Calculated properties

[r2SCAN] FeScSi (space group Pnma, orthorhombic): density ρ = 4.64 g/cm^3, energy above the lowest-energy combination of other phases = -5 meV per atom, cohesive energy = 5.06 eV atom⁻¹, DOS at the Fermi level = 0.41 per eV per atom
[r2SCAN] Tm3Pd4Ge4 (space group Immm): density ρ = 10.19 g/cm^3, energy above the lowest-energy combination of other phases = -11 meV per atom, DOS at the Fermi level = 0.55 per eV per atom